First-principles data

We ran harmonic transition-state theory on rev-vdW-DF2 on the step in which adsorbed MoHO₂F and adsorbed H react to give adsorbed MoO₂F and adsorbed H₂ on Mo(110) (remark: this method missed its lab check on barriers; only an estimate, as no saddle converged) and found that its log10 of the site-normalized forward rate constant in s⁻¹ at unit coverages, 200 °C is -3.5, its log10 of the site-normalized forward rate constant in s⁻¹ at unit coverages, 300 °C is -0.4, its log10 of the site-normalized forward rate constant in s⁻¹ at unit coverages, 400 °C is 1.8 and its log10 of the reverse rate constant in s⁻¹ at 300 °C, per site at unit coverages is 5.8. When the H-elimination step cyclo[CH(O)CHCH₂CH₂CHCH]* → cyclo[CH(O)CHCH₂CHCHCH]* + H* on an Ir(111) slab is calculated with harmonic transition-state theory on r2SCAN+rVV10//rev-vdW-DF2 (remark: the same calculation in rev-vdW-DF2 missed its lab check on barriers), the log₁₀ of the forward rate constant kf (s⁻¹) at 200 °C is 11.7, the log₁₀ of the forward rate constant kf (s⁻¹) at 300 °C is 11.9, the log₁₀ of the forward rate constant kf (s⁻¹) at 400 °C is 12.1 and the log10 of the reverse rate constant in s⁻¹ at 300 °C, per site at unit coverages is 4.1. We ran harmonic transition-state theory on RPBE//rev-vdW-DF2 on the step in which adsorbed CHNC(CH₃)NC and adsorbed O react to give adsorbed CNC(CH₃)NC and adsorbed OH on Ru(0001) and found that its log10 of the site-normalized forward rate constant in s⁻¹ at unit coverages, 200 °C is -4.9, its log10 of the site-normalized forward rate constant in s⁻¹ at unit coverages, 300 °C is -1.7, its log10 of the site-normalized forward rate constant in s⁻¹ at unit coverages, 400 °C is 0.5 and its log10 of the reverse rate constant in s⁻¹ at 300 °C, per site at unit coverages is -0.5. We ran harmonic transition-state theory on optB88-vdW//rev-vdW-DF2 on the reaction cyclo[CCHCH2CHCHCHCHCH]* → CHCHCHCHCHCH2CHC* on Al-terminated θ-CuAl2(001) (remark: the same calculation in rev-vdW-DF2 missed its lab check on barriers) and found that its log₁₀ of the forward rate constant kf (s⁻¹) at 200 °C is 1.5, its log₁₀ of the forward rate constant kf (s⁻¹) at 300 °C is 3.6, its log₁₀ of the forward rate constant kf (s⁻¹) at 400 °C is 5.1 and its log10 of the reverse rate coefficient in s⁻¹ at 300 °C is -0.5. We ran harmonic transition-state theory on rev-vdW-DF2 on the reaction AlH2(Me-amd)* → AlH(Me-amd)* + H* on Al/Ni-terminated NiAl(110) (Me-amd: N,N'-dimethylacetamidinate) (remark: this method missed its lab check on barriers) and found that its log₁₀ of the forward rate constant kf (s⁻¹) at 200 °C is 12.7, its log₁₀ of the forward rate constant kf (s⁻¹) at 300 °C is 12.7, its log₁₀ of the forward rate constant kf (s⁻¹) at 400 °C is 12.8, its log10 of the reverse rate constant in s⁻¹ at 300 °C, per site at unit coverages is 11.2 and its log10 of the fraction of gas-phase collisions with the surface that lead to reaction at 300 °C is 0.0. When the dissociation of adsorbed CH₃C(O)O into adsorbed CH₃CO and O on Cu(111) is calculated with harmonic transition-state theory on rev-vdW-DF2 (remark: this method missed its lab check on barriers), the log₁₀ of the forward rate constant kf (s⁻¹) at 200 °C is -6.6, the log₁₀ of the forward rate constant kf (s⁻¹) at 300 °C is -3.3, the log₁₀ of the forward rate constant kf (s⁻¹) at 400 °C is -1.0 and the log10 of the reverse rate constant in s⁻¹ at 300 °C, per site at unit coverages is 10.3. When SiCl₃_ads → SiCl₂_ads + Cl_ads on silicon-terminated tetragonal MoSi₂(112) is calculated with harmonic transition-state theory on optB88-vdW//rev-vdW-DF2 (remark: the same calculation in rev-vdW-DF2 missed its lab check on barriers), the log₁₀ of the forward rate constant kf (s⁻¹) at 200 °C is 8.8, the log₁₀ of the forward rate constant kf (s⁻¹) at 300 °C is 9.5, the log₁₀ of the forward rate constant kf (s⁻¹) at 400 °C is 9.9 and the log10 of the reverse rate constant in s⁻¹ at 300 °C, per site at unit coverages is 7.1. We ran harmonic transition-state theory on r2SCAN+rVV10//rev-vdW-DF2 on the reaction Ti(CH3)* + H* → Ti* + CH4* on Al-terminated γ-TiAl(110) (remark: the same calculation in rev-vdW-DF2 missed its lab check on barriers; the energy of spin polarization is rev-vdW-DF2's; the saddle is only one stage's, and another may be higher; DFT didn't follow the whole path; the slab's lower magnetic state isn't used) and found that its log10 of the site-normalized forward rate constant in s⁻¹ at unit coverages, 200 °C is 4.0, its log10 of the site-normalized forward rate constant in s⁻¹ at unit coverages, 300 °C is 5.7, its log10 of the site-normalized forward rate constant in s⁻¹ at unit coverages, 400 °C is 6.9 and its log10 of the reverse rate constant in s⁻¹ at 300 °C, per site at unit coverages is 10.0. We ran harmonic transition-state theory on rev-vdW-DF2 on the reaction TaNF* + H* → TaN* + HF* on N-terminated ε-TaN(10-11) (remark: this method missed its lab check on barriers; a reactant or product has no intact minimum) and found that its log10 of the site-normalized forward rate constant in s⁻¹ at unit coverages, 200 °C is -26.8, its log10 of the site-normalized forward rate constant in s⁻¹ at unit coverages, 300 °C is -19.7 and its log10 of the site-normalized forward rate constant in s⁻¹ at unit coverages, 400 °C is -14.7. When the conversion of C₆H₆* and O* to OH* and cyclic CCHCHCHCHCH* on tungsten (110) is calculated with harmonic transition-state theory on optB88-vdW//rev-vdW-DF2 (remark: the same calculation in rev-vdW-DF2 missed its lab check on barriers), the log10 of the site-normalized forward rate constant in s⁻¹ at unit coverages, 200 °C is -2.5, the log10 of the site-normalized forward rate constant in s⁻¹ at unit coverages, 300 °C is 0.2, the log10 of the site-normalized forward rate constant in s⁻¹ at unit coverages, 400 °C is 2.0 and the log10 of the reverse rate constant in s⁻¹ at 300 °C, per site at unit coverages is 10.8. When detachment of acac from SiH₃ in SiH₃OC(CH₃)(CHC(CH₃)(O))* on Co(0001), with both fragments remaining adsorbed (acac: acetylacetonate) is calculated with harmonic transition-state theory on r2SCAN+rVV10//rev-vdW-DF2 (remark: the same calculation in rev-vdW-DF2 missed its lab check on barriers; a lower, chelated state may have been missed; the path may rise further; it probably has a faster way to split; only an estimate, as no saddle converged; further bonds break past the saddle), the log₁₀ of the forward rate constant kf (s⁻¹) at 200 °C is 9.6, the log₁₀ of the forward rate constant kf (s⁻¹) at 300 °C is 10.1 and the log₁₀ of the forward rate constant kf (s⁻¹) at 400 °C is 10.4. We ran harmonic transition-state theory on optB88-vdW//rev-vdW-DF2 on the elementary step CH₃OH* → CH₃* + OH* on Si-terminated IrSi(011) (b < a < c setting) (remark: the same calculation in rev-vdW-DF2 missed its lab check on barriers) and found that its log₁₀ of the forward rate constant kf (s⁻¹) at 200 °C is 3.4, its log₁₀ of the forward rate constant kf (s⁻¹) at 300 °C is 5.1, its log₁₀ of the forward rate constant kf (s⁻¹) at 400 °C is 6.4, its log10 of the reverse rate constant in s⁻¹ at 300 °C, per site at unit coverages is -11.2 and its log10 of the fraction of gas-phase collisions with the surface that lead to reaction at 300 °C is -3.4. When HCO(a) → CO(a) + H(a) on CoAl(110)-Al/Co is calculated with harmonic transition-state theory on rev-vdW-DF2 (remark: this method missed its lab check on barriers; the saddle is mainly another motion than the bond's breaking), the log₁₀ of the forward rate constant kf (s⁻¹) at 200 °C is 7.3, the log₁₀ of the forward rate constant kf (s⁻¹) at 300 °C is 8.4, the log₁₀ of the forward rate constant kf (s⁻¹) at 400 °C is 9.1 and the log10 of the reverse rate constant in s⁻¹ at 300 °C, per site at unit coverages is -3.6. We ran harmonic transition-state theory on RPBE//rev-vdW-DF2 on the dissociation of adsorbed CH₃C(O)₂CHC(CH₂)O into adsorbed CH₃C(O)₂CC(CH₂)O and H on Rh(211) and found that its log₁₀ of the forward rate constant kf (s⁻¹) at 200 °C is 6.5, its log₁₀ of the forward rate constant kf (s⁻¹) at 300 °C is 7.7, its log₁₀ of the forward rate constant kf (s⁻¹) at 400 °C is 8.6 and its log10 of the reverse rate constant in s⁻¹ at 300 °C, per site at unit coverages is 6.1. When the Langmuir–Hinshelwood reaction of H₂O* with O* giving 2 OH* on Al/Ir-terminated IrAl(110) is calculated with harmonic transition-state theory on RPBE//rev-vdW-DF2, the log10 of the site-normalized forward rate constant in s⁻¹ at unit coverages, 200 °C is 7.8, the log10 of the site-normalized forward rate constant in s⁻¹ at unit coverages, 300 °C is 8.5, the log10 of the site-normalized forward rate constant in s⁻¹ at unit coverages, 400 °C is 8.9 and the log10 of the reverse rate constant in s⁻¹ at 300 °C, per site at unit coverages is 9.1. When B atom transfer from adsorbed BBB to the Si-terminated NbSi₂(101̄2) surface, leaving B2* is calculated with harmonic transition-state theory on rev-vdW-DF2 (remark: this method missed its lab check on barriers; the surface itself rearranges; the saddle has no imaginary mode on a rigid slab), the log₁₀ of the forward rate constant kf (s⁻¹) at 200 °C is 8.7, the log₁₀ of the forward rate constant kf (s⁻¹) at 300 °C is 9.4 and the log₁₀ of the forward rate constant kf (s⁻¹) at 400 °C is 9.9. When the reaction CH3NH* → CH3* + NH* on Si/Ti-terminated C54-TiSi2(131) (axes a < b < c) is calculated with harmonic transition-state theory on r2SCAN+rVV10//rev-vdW-DF2 (remark: the same calculation in rev-vdW-DF2 missed its lab check on barriers), the log₁₀ of the forward rate constant kf (s⁻¹) at 200 °C is 0.7, the log₁₀ of the forward rate constant kf (s⁻¹) at 300 °C is 2.9, the log₁₀ of the forward rate constant kf (s⁻¹) at 400 °C is 4.4 and the log10 of the reverse rate constant in s⁻¹ at 300 °C, per site at unit coverages is -7.0. When RhCl(CO)₂* → RhCl(CO)* + CO* on Si-terminated RhSi(011) (MnP-type, b < a < c) is calculated with harmonic transition-state theory on optB88-vdW//rev-vdW-DF2 (remark: the same calculation in rev-vdW-DF2 missed its lab check on barriers; it probably has a faster way to split; DFT didn't follow the whole path), the log₁₀ of the forward rate constant kf (s⁻¹) at 200 °C is 9.1, the log₁₀ of the forward rate constant kf (s⁻¹) at 300 °C is 9.8, the log₁₀ of the forward rate constant kf (s⁻¹) at 400 °C is 10.4, the log10 of the reverse rate constant in s⁻¹ at 300 °C, per site at unit coverages is 9.9 and the log10 of the fraction of gas-phase collisions with the surface that lead to reaction at 300 °C is 0.0. We ran harmonic transition-state theory on rev-vdW-DF2 on SiH₂I₂(a) → SiHI₂(a) + H(a) on CoSi₂(110)-Co/Si (remark: this method missed its lab check on barriers; it probably has a faster way to split; no saddle was found on the path) and found that its log₁₀ of the forward rate constant kf (s⁻¹) at 200 °C is 10.8, its log₁₀ of the forward rate constant kf (s⁻¹) at 300 °C is 11.3, its log₁₀ of the forward rate constant kf (s⁻¹) at 400 °C is 11.7, its log10 of the reverse rate constant in s⁻¹ at 300 °C, per site at unit coverages is 3.3 and its log10 of the fraction of gas-phase collisions with the surface that lead to reaction at 300 °C is 0.0. We ran harmonic transition-state theory on r2SCAN+rVV10//rev-vdW-DF2 on the Al(C₂H₅)₂* + ScCl₃* → Al(C₂H₅)₂Cl* + ScCl₂* step on the (111) surface of Al₃Sc with mixed Al/Sc termination (remark: the same calculation in rev-vdW-DF2 missed its lab check on barriers; a lower path, on which other bonds change too, may exist; only an estimate, as no saddle converged) and found that its log10 of the site-normalized forward rate constant in s⁻¹ at unit coverages, 200 °C is 0.4, its log10 of the site-normalized forward rate constant in s⁻¹ at unit coverages, 300 °C is 2.5, its log10 of the site-normalized forward rate constant in s⁻¹ at unit coverages, 400 °C is 3.9 and its log10 of the reverse rate constant in s⁻¹ at 300 °C, per site at unit coverages is 9.1. We ran harmonic transition-state theory on RPBE//rev-vdW-DF2 on the reaction CCHCO* → CHC* + CO* on Ni(111) and found that its log₁₀ of the forward rate constant kf (s⁻¹) at 200 °C is 10.1, its log₁₀ of the forward rate constant kf (s⁻¹) at 300 °C is 10.8, its log₁₀ of the forward rate constant kf (s⁻¹) at 400 °C is 11.2 and its log10 of the reverse rate constant in s⁻¹ at 300 °C, per site at unit coverages is 0.3. We ran harmonic transition-state theory on r2SCAN+rVV10//rev-vdW-DF2 on Co(CH₂CHCH)(a) → Co(a) + CH₂CHCH(a) on the (100) face of CoSi exposing both Co and Si (remark: the same calculation in rev-vdW-DF2 missed its lab check on barriers; the energy of spin polarization is rev-vdW-DF2's; may be too high, as its change with spin is borrowed; the slab's lower magnetic state isn't used) and found that its log₁₀ of the forward rate constant kf (s⁻¹) at 200 °C is -3.9, its log₁₀ of the forward rate constant kf (s⁻¹) at 300 °C is -1.0, its log₁₀ of the forward rate constant kf (s⁻¹) at 400 °C is 1.0 and its log10 of the reverse rate constant in s⁻¹ at 300 °C, per site at unit coverages is 5.0. When Cl transfer to the surface, SiCl₂OC(CH₃)(CHC(CH₃)(O))* → SiClOC(CH₃)(CHC(CH₃)(O))* + Cl*, on Ni/Si-terminated NiSi(111) is calculated with harmonic transition-state theory on r2SCAN+rVV10//rev-vdW-DF2 (remark: the same calculation in rev-vdW-DF2 missed its lab check on barriers; the surface itself rearranges), the log₁₀ of the forward rate constant kf (s⁻¹) at 200 °C is 4.7, the log₁₀ of the forward rate constant kf (s⁻¹) at 300 °C is 6.1, the log₁₀ of the forward rate constant kf (s⁻¹) at 400 °C is 7.1 and the log10 of the reverse rate constant in s⁻¹ at 300 °C, per site at unit coverages is 3.8.